First-principles data

1. InGaZnO4 (amorphous, quench rate = 270 K/ps), Ga atom (with a share of the trapped electrons; neighbours O at 1.85, 1.98, 2.02 and 2.20 Å; nearest metal In at 2.74 Å; 1.72 Å from the defect) at an O vacancy (charge 0; the missing O was bonded to 1 In, 2 Ga and 1 Zn; nearest metals In at 1.2 Å, Ga at 1.7 Å, Ga at 2.3 Å, Zn at 2.6 Å and In at 3.6 Å): DFT-r2SCAN (remark: a learned potential made the glass) gain of s electrons in the atom's sphere (relative to the same atom without the defect) 0.08
2. WC [P-6m2], (0001) surface, WC-type structure, 17.0 Å slab, relaxed in the 1×1 cell, cut between atomic planes 1.42 Å apart, with C outermost on one side and W on the other: DFT-r2SCAN work function (on the side cut with C outermost) 6.35 eV, work function (on the side cut with W outermost) 5.11 eV
3. La-doped wurtzite GaN with La on 8.33% of cation sites, fully relaxed, single Ga44La4N48 SQS: r2SCAN+rVV10 (remark: this method missed its lab check) optical permittivity perpendicular to c 5.82, optical permittivity along c 5.95
4. Al on Ta's site in a stack of amorphous HfO2 between TaN(001) electrodes, in the interfacial atomic layer of the electrode at interface 1, 5 N and 1 O nearest neighbours, areal density 8.0×10¹³ cm⁻²: LAK (remark: one site in one model) Bader charge of the Al atom 2.51 e
5. single adatom of Cu on W(110) with one quarter of its top-layer sites taken by Si: DFT-PBEsol (remark: not checked against measurements; the added element's arrangement is assumed) hopping diffusion barrier in the easiest direction 0.462 eV, barrier for exchange with a surface atom 0.544 eV
6. carbon [Fd-3m, cubic], (111) coherent twin boundary, 10×10²⁰ e⁻/cm³ in the conduction band: PBEsol on r2SCAN geometries (remark: not checked against measurements) fault energy 132 mJ/m²
7. (101) surface of α-cristobalite SiO2 with 4.9 Q³ silanols/nm², band of the Hf-O stretch of OH bonded to Hf (one mode per cell) at the reacting site after the step O-HfCl3* + H2O → O-HfCl2(OH)* + HCl (earlier: HfCl4 binds at O-H and loses Cl as HCl), cell area 1.6 nm²: r2SCAN+rVV10 (remark: such values missed their lab check in r2SCAN+rVV10; the product may have lower forms; less sure, as it couples to atoms that were held) harmonic wavenumber 582 cm-1, harmonic wavenumber with D in place of H 556 cm-1
8. amorphous GaZnO_x (Ga/Zn = 1/1), Ga atom (with a share of the trapped electrons; neighbours O at 1.93, 1.94 and 1.95 Å; nearest metal Zn at 2.51 Å; 1.57 Å from the defect) at an O vacancy (charge 0; the missing O was bonded to 2 Ga and 1 Zn; nearest metals Zn at 1.6 Å, Ga at 1.6 Å, Ga at 2.7 Å, Zn at 3.7 Å and Ga at 3.7 Å): DFT-r2SCAN (remark: not checked against measurements; a learned potential made the glass; with the core hole its sign may differ) initial-state Ga 1s binding-energy shift (relative to its element's mean in the defect-free film) -0.08 eV, initial-state Ga 1s binding-energy shift (relative to the same atom without the defect) -0.27 eV
9. the reaction SiH2Cl* → SiH2* + Cl* on Mo(321): harmonic transition-state theory on RPBE//rev-vdW-DF2 (remark: further bonds break past the saddle) log10 of the forward rate constant in s⁻¹ (200 °C) 9.7, log10 of the forward rate constant in s⁻¹ (300 °C) 10.2, log10 of the forward rate constant in s⁻¹ (400 °C) 10.5, log10 of the backward rate constant in s⁻¹ (300 °C, per site at unit coverages) 0.6
10. interstitial molecular N2 in amorphous indium zinc oxide (In:Zn = 1:5), mean for sites next to voids, Fermi energy at the conduction band edge, with respect to gaseous N2: DFT-HSE06 (remark: a learned potential made the glass; not checked against measurements; without dispersion) formation energy (charge 0) 1.93 eV
11. adsorbed HCOOH on amorphous HfO2 at an OH coverage of 6.7 groups per nm², adsorbed without dissociation, 0.84/nm²: r2SCAN+rVV10 (remark: not checked against measurements; one small patch, and a learned potential made the glass; at best metastable, as a reacted form is lower in r2SCAN+rVV10) adsorption energy (negative if bound) -1.24 eV
12. bare (100)-oriented copper surface, ordered monolayer of the carboxylic acid C7H6O2 (R-COOH → RCOO* + ½ H2, R = phenyl), packing density 5.26 molecules/nm², 2 per supercell: optB88-vdW on rev-vdW-DF2 geometries (remark: not checked against measurements) reaction energy per molecule (from the uncoated surface and the gas, negative if favourable) -1.49 eV
13. gaseous SnCl(OH), name: chloro(hydroxo)tin: r2SCAN-D4//ωB97X-D3(BJ) (remark: not checked against measurements) vertical ionization energy 10.02 eV, adiabatic ionization energy 9.61 eV, vertical electron affinity 0.89 eV, adiabatic electron affinity 1.13 eV, anion vertical detachment energy 1.24 eV
14. Ge(GeH3)Cl3 → Ge(GeH3)Cl2 + Cl (gas phase): B2GP-PLYP-D3(BJ)//ωB97X-D3(BJ) (remark: not checked against measurements) bond dissociation energy at 0 K 3.84 eV
15. amorphous indium gallium zinc oxide with an atomic ratio of In:Ga:Zn = 1:3:6, O atom (bonded to 2 Ga and 2 Zn; 2.52 Å from the defect) at interstitial H (charge -1; as H on metal; nearest metals Ga at 1.6 Å, Zn at 1.9 Å, Ga at 2.5 Å, Zn at 3.2 Å and Zn at 3.5 Å): DFT-r2SCAN (remark: such values missed their lab check; a learned potential made the glass; usually not the lowest form at this charge) quadrupole coupling C_Q of ¹⁷O -2.36 MHz, field-gradient asymmetry η 0.64
16. P21/c monoclinic Hf0.5Zr0.5O2 with 6.25% Al and 3.12% Ge cation-site substitution and 1.56% compensating O-site vacancies, fully relaxed, single Zr15Hf14Al2GeO63 SQS: r2SCAN+rVV10 effective coordination number of Ge 5.5, mean bond length of Ge 1.907 Å, effective coordination number of O 3.3, mean bond length of O 2.099 Å
17. alpha-quartz germania [P3121, trigonal], magnesium substitutional on germanium: DFT-r2SCAN (remark: this charge state isn't settled) distance from the Mg atom to its nearest neighbour, O (charge +4) 2.05 Å, displacement of the Mg atom from the lattice site (charge +4) 2.46 Å, distance from the Mg atom to its nearest neighbour, O (charge +3) 1.88 Å, displacement of the Mg atom from the lattice site (charge +3) 2.17 Å, distance from the Mg atom to its nearest neighbour, O (charge -1) 1.88 Å, displacement of the Mg atom from the lattice site (charge -1) 0.37 Å
18. GeH(OH)3⁻(g) → Ge(OH)3⁻(g) + H(g): ωB97M-V//ωB97X-D3(BJ) (remark: not checked against measurements; the ion is at best metastable) dissociation energy at 0 K 0.64 eV
19. the reaction SiBr2I2* → SiBrI2* + Br* on Si-terminated C54-TiSi2(111): RPBE//rev-vdW-DF2 (remark: not checked against measurements) reaction energy (each species adsorbed separately) -0.84 eV
20. wurtzite GaN with Sc on 25% of the cation sites, with the dopants confined to every second basal plane, stress-free, Ga36Sc12N48 cell, single domain: DFT-PBEsol (remark: the same calculation in r2SCAN+rVV10 missed its lab check) piezoelectric constant d33 6.3 pm/V, piezoelectric constant d31 -2.7 pm/V, piezoelectric constant d15 -4.5 pm/V, piezoelectric constant d33,f of a clamped film (along c) 4.15 pm/V
21. gas-phase ion-pair formation e⁻ + InMe(nBu) → InMe⁻ + nBu⁺ (rearranged) + e⁻: B2GP-PLYP-D3(BJ)//ωB97X-D3(BJ) (remark: not checked against measurements) thermochemical threshold energy at 0 K 7.81 eV
22. wurtzite GaN co-doped with Mg (16.7% of cation sites) and Ti (16.7% of cation sites), fully relaxed, single Ga32Mg8Ti8N48 SQS: DFT-PBEsol (remark: the same calculation in r2SCAN+rVV10 missed its lab check) optical permittivity perpendicular to c 6.33, optical permittivity along c 6.61
23. tetragonal (P42/nmc) HfO2 with Sn on 6.25% of the cation sites and uncompensated vacancies on 1.56% of the O sites, stress-free, one quasi-random Hf30Sn2O63 cell: DFT (LDA) (remark: the same calculation in r2SCAN+rVV10 missed its lab check; the tetragonal cell is distorted, and is tetragonal only on average) energy relative to the polar Pca21 phase 43.8 meV per formula unit
24. gas-phase ligand-exchange reaction BCl3 + Al(C2H5)3 → BCl2CH2CH3 + Al(C2H5)2Cl: ωB97X-D3(BJ) activation entropy at 298 K and 1 bar (from separated reactants, singlet path) -187.3 J/(mol K), zero-point contribution to the activation enthalpy (from separated reactants, singlet path) 6.1 kJ/mol